Simulation summary

We ran DFT-PBEsol on TaIr<sub>5</sub>Zn<sub>2</sub> in I4/mmm and found that its magnetic moment is 0.00 μB/atom.
We ran an independent-particle absorption spectrum (r2SCAN, shifted to HSE06's gap) on Ba2CaB2N4 in R-3m (gap: HSE06, wavelength: 589, thickness: 500) and found that its calculated height of the onset of absorption above the band gap is 0.40 eV, its refractive index at 589 nm is 2.12 and its birefringence at 589 nm is 0.043.
We ran DFT (r2SCAN) on Ba<sub>4</sub>Th<sub>3</sub>O<sub>10</sub> in Pbca and found that its magnetic moment is 0.00 μB/atom.
We ran hybrid DFT (HSE06) on TlAuS<sub>2</sub> in P4/mbm and found that its formation energy is -0.18 eV/atom.
When Cs2CoAl4Si2 in I4/mmm is calculated with r2SCAN+rVV10, the bulk modulus is 32 GPa.
We ran DFT (r2SCAN) on Ba<sub>4</sub>ZnO in Cmcm and found that its largest atomic moment is 0.23 μB, its magnetisation is 0.00 T, its size of the spin polarisation at Fermi level is 0.00 % and its lead of parallel spins over the best other order is -29 meV per magnetic atom.
When the (210) surface of BaCrO4 in Pnma (no spin) is calculated with r2SCAN+U, the surface energy is 0.36 J/m2.
We ran hybrid DFT (HSE06) on NaYTe<sub>2</sub> in R-3m and found that its calculated band gap is 1.86 eV.
We ran DFT (r2SCAN) on Pd<sub>2</sub>Pt<sub>3</sub>Hg<sub>2</sub>Bi<sub>4</sub> in R-3m and found that its volume is 22.7 Å³/atom.
When Zr<sub>2</sub>RuSb<sub>2</sub> in Pn-3m is calculated with DFT (r2SCAN), the formation energy is -0.48 eV/atom.
When Mo9O23F8 in P1 is calculated with r2SCAN+U+rVV10, the shear modulus is 23 GPa and the Young's modulus is 53 GPa.
We ran DFT (r2SCAN) on the (1110) surface of HfNi6Pt4ZnAl8 in I4/mmm and found that its adsorption energy of whole CH4 in r2SCAN is -0.30 eV.
We ran OFR2 on VWAs<sub>4</sub> in C2/m and found that its density is 9.06 g/cm³ and its states at Fermi level is 0.61 per eV per atom.
We ran DFT (r2SCAN) on Lu<sub>2</sub>Ni<sub>17</sub> in P6<sub>3</sub>/mmc and found that its shear modulus is 87 GPa and its Young's modulus is 224 GPa.
We ran DFT (r2SCAN) on Pr<sub>2</sub>IrAg in P4/mmm and found that its formation energy is -0.45 eV/atom.
When La<sub>3</sub>AlO<sub>6</sub> in Cmc2<sub>1</sub> is calculated with r2SCAN+rVV10, the shear modulus is 50 GPa and the Young's modulus is 132 GPa.